Mo(110)-(2×1) with 0.5 ML of O in threefold hollow sites, C atom (bonded to 3 H and N; one of 8 alike) of intact adsorbed Hf(NMe2)4, coverage 0.89 per nm²
functional: RPBE ΔSCF on r2SCAN+rVV10 geometries
remark: not checked against measurements; partly dissociated, with a bond stretched by over 18%; at best metastable, as a reacted form is lower; the hole is probably overscreened in this small cell; a charge-transfer final state, so the main line may lie higher
core-level C 1s binding-energy shift (relative to C bonded to 3 H and N in gaseous Hf(NMe2)4, after adding the adsorbate-free surface's work function): 0.15 eV

polar o-Hf0.5Zr0.5O2 with 6.25% of the cations replaced by Gd and 1.56% of the O sites left vacant as compensation, (001) film at -1% biaxial strain, one quasi-random Hf15Zr15Gd2O63 cell, single domain, axis 1 the long one and 3 along the polarization as counted from fluorite
functional: DFT (LDA)
remark: not checked against measurements
elastic constant C44: 86 GPa
elastic constant C55: 88 GPa
elastic constant C66: 127 GPa

gas-phase reaction HfCpCl3 + SiH3OH → Hf(OSiH3)CpCl2 + HCl, second reactant: a molecular model of a lone silanol, in its smallest model; surface modeled: silica
functional: ωB97X-D3(BJ)
reaction entropy at 298 K and 1 bar: -20.5 J/(mol K)
zero-point contribution to the reaction enthalpy: -9.2 kJ/mol

gaseous Ru(CO)4(PMe3)⁺, doublet, cation of: tetracarbonyl(trimethylphosphine)ruthenium
functional: ωB97X-D3(BJ)
highest Hirshfeld spin population on one carbonyl ligand: 0.10
Hirshfeld spin population on the trimethylphosphine ligand: 0.06

bare Ru(0001), reaction Ti(NMe2)4 → Ti(NMe2)3* + NMe2* (Ti(NMe2)4 = tetrakis(dimethylamido)titanium) at a full inhibitor layer of acetic acid (bound by AcOH → C2H3O2* + ½ H2; 7.6 per nm²), 1.57 nm² cell, gas at 10 Pa
functional: transition-state theory on r2SCAN+rVV10
remark: not checked against measurements; from a constrained structure, not a true saddle; the final products' energy is unknown; the inhibitors move aside, over an unknown barrier; with estimated vibrations
log10 of the net rate per site in s⁻¹, ignoring competing reactions (150 °C): -75.6
log10 of the net rate per site in s⁻¹, ignoring competing reactions (250 °C): -62.5
log10 of the net rate per site in s⁻¹, ignoring competing reactions (350 °C): -53.5

bare W(110) slab, surface W atom (bonded to 10 W, and to Cl of the adsorbate; level with the adsorbate-free surface's top heavy atom; one of 2 alike) beside reacted MoO2Cl2 (split into ClMoO2 (on W) and Cl (on W)), coverage 0.88 per nm²
functional: r2SCAN ΔSCF on r2SCAN+rVV10 geometries
remark: its lab check passed, but had no case like this; other products may be lower
core-level W 4f7/2 binding energy (from the Fermi level, calibrated to one measured line): 31.21 eV
core-level W 4f7/2 binding-energy shift (relative to the substrate's own line): -0.18 eV
initial-state part of the W 4f7/2 shift (relative to the substrate's own line): -0.04 eV
final-state (screening) part of the W 4f7/2 shift (relative to the substrate's own line): -0.14 eV

the reactant complex of the gas-phase ligand exchange SiCl(CH3)3 + AlH3 → SiH(CH3)3 + AlH2Cl, singlet
functional: ωB97X-D3(BJ)
Al-Cl distance (bond that the reaction forms): 2.48 Å
Al-Cl Mayer bond order (bond that the reaction forms): 0.39

a-SiO2 with a surface OH coverage of 4.1 per nm², reaction O-[C4H12NSi]* + Hf(OiPr)4 → O-Hf(OiPr)3* + [C4H12NSi]OiPr (Hf(OiPr)4 = tetraisopropoxohafnium) at a full inhibitor layer of bis(dimethylamino)dimethylsilane (bound by SiMe2(NMe2)2 + H* → SiC4H12N* + C2H7N; 2.1 per nm²), less one molecule per cell,, 1.45 nm² cell
functional: r2SCAN+rVV10
remark: an unconfirmed saddle; one patch of a glass that a learned potential made; the reference layer relaxed to a lower form; the slab has a lower form
Bader charge of the reacting Si atom at the transition state: 3.07 e
Bader charge of the reacting Hf atom at the transition state: 2.65 e

Si (silicon) in Fd-3m, No. 227, Si knock-on, bonded to 4 Si, 144-atom cell at 0 K, kicked about 3° off [110], 37° from pointing at a bonded neighbour, on a line that passes 0.2 Å from the Si atom 3.8 Å ahead, one trajectory after a recoil of 14.3 eV
functional: r2SCAN molecular dynamics
distance of the struck atom from its site (at 38.33 fs): 2.50 Å
distance of the struck atom from its site (at 57.59 fs): 3.14 Å
distance of the struck atom from its site (at 85.37 fs): 3.59 Å

L12 TaRh3 in Pm-3m, r2SCAN structure
functional: DFT-HSE06
ballistic conductance per area (across the (001) plane): 0.669 ×10¹⁵ S/m²
ballistic conductance per area (across the (110) plane): 0.651 ×10¹⁵ S/m²
ballistic conductance per area (across the (111) plane): 0.658 ×10¹⁵ S/m²

Td-niobium iridium tetratelluride, r2SCAN structure, axes a < b < c
functional: PBEsol + Boltzmann transport with a constant relaxation time
remark: the same calculation in r2SCAN missed its lab check on Hall coefficients for a constant mean free path; without dispersion, so weakly bound layers or chains may lie too far apart; so anisotropic that a polycrystal's value can lie far from the mean
ordinary weak-field Hall coefficient at 295 K (negative if electron-like) (field along a): 103 ×10⁻¹⁰ m³/C
ordinary weak-field Hall coefficient at 295 K (negative if electron-like) (field along b): 75.4 ×10⁻¹⁰ m³/C
ordinary weak-field Hall coefficient at 295 K (negative if electron-like) (field along c): -95.1 ×10⁻¹⁰ m³/C
ordinary weak-field Hall coefficient at 295 K (negative if electron-like) (averaged over directions): 27.6 ×10⁻¹⁰ m³/C

a-TiO2 with a surface OH coverage of 4.1 per nm², tetrakis(tert-butoxo)hafnium adsorbed, 1.46 nm² cell
functional: transition-state theory on optB88-vdW//r2SCAN+rVV10
remark: not checked against measurements; crowded by its periodic images; one patch of a glass that a learned potential made
Arrhenius activation energy of molecular desorption (250 °C): 2.55 eV
log10 of the rate constant of molecular desorption in s⁻¹ (150 °C): -8.4
log10 of the rate constant of molecular desorption in s⁻¹ (250 °C): -2.6
log10 of the rate constant of molecular desorption in s⁻¹ (350 °C): 1.3
log10 of the rate constant of molecular desorption in s⁻¹ (450 °C): 4.1

amorphous In-Ga-Zn oxide (In:Ga:Zn = 5:1:3), In atom (bonded to 5 O and 1 H; to 5 O without the defect; 2.27 Å from the defect) at interstitial H (charge -1; as H on metal; nearest metals In at 1.8 Å, Zn at 1.9 Å, In at 2.3 Å, Ga at 2.5 Å and Zn at 3.4 Å)
functional: DFT-r2SCAN
remark: not checked against measurements; a learned potential made the glass; usually not the lowest form at this charge; without the cell's charged background, about 0.2 eV higher per unit of positive charge; with the core hole its sign may differ
initial-state In 1s binding-energy shift (relative to its element's mean in the defect-free film): 0.16 eV
initial-state In 1s binding-energy shift (relative to the same atom without the defect): -0.02 eV

electron-attachment-induced cleavage of vapor-phase SbCl2Br into neutral SbClBr and the atomic chlorine anion
functional: r2SCAN-D4//ωB97X-D3(BJ)
remark: not checked against measurements
thermochemical threshold energy at 0 K: -0.23 eV

amorphous In-Zn mixed oxide with a molar In-to-Zn ratio of 1:3, Zn atom (bonded to 4 O; 2.52 Å from the defect) at an O vacancy holding one H (charge +1; as H on metal; the missing O was bonded to 4 Zn; nearest metals Zn at 1.7 Å, Zn at 2.0 Å, Zn at 2.4 Å, Zn at 2.6 Å and Zn at 3.4 Å)
functional: LAK on r2SCAN geometries
remark: such values missed their lab check; a learned potential made the glass; includes a lasting rearrangement of the glass
quadrupole coupling C_Q of ⁶⁷Zn: 25.6 MHz

RhSi (rhodium silicide) in Pnma, No. 62, off-center N_Rh
functional: DFT-r2SCAN
remark: not checked against measurements; may depend on the cell's size
formation energy relative to that of N's most stable site (extreme Rh-rich limit, where a native defect costs no energy): 2.14 eV
formation energy relative to that of N's most stable site (extreme Si-rich limit, where a native defect costs no energy): 0.00 eV
formation energy relative to that of N's most stable site (chemical potentials midway between their two extremes): 0.00 eV